Calculated properties

GFN1-xTB (tight binding) gives ordered BiTe$_{0.5}$Se$_{0.5}$ in P3m1, no. 156 ((0001)-plane biaxial strain: +1%) an energy relative to the unstrained cell of 1.005 meV/atom and a mean in-plane stress, positive in tension of 0.567 GPa.
DFT (PBE) predicts that Sn5S4Se in Immm (+1% biaxial strain in the (001) plane) has an energy relative to the unstrained cell of 1.514 meV/atom and a mean in-plane stress, positive in tension of 0.974 GPa.